crystal, symmetry, system, method, lowest optical phonon frequency at Γ (imaginary shown as negative) [1/cm]
Cd₂STe, "P3m1, No. 156", (0001) plane strained biaxially by +4.5%, Stillinger-Weber (force field), 70.51